Simulation summary

With RPBE//rev-vdW-DF2, we obtain for the loss of one H atom from adsorbed BH3 to the Ru(0001) surface, leaving BH2* and H*, at an oxygen precoverage of 11.8 atoms per nm² (1.02 nm² cell) an activation barrier from the adsorbed reactant of 0.18 eV, a reverse activation barrier from the separately adsorbed products of 0.19 eV and an energy of the transition state less that on the clean surface, both relative to the gas of 1.43 eV.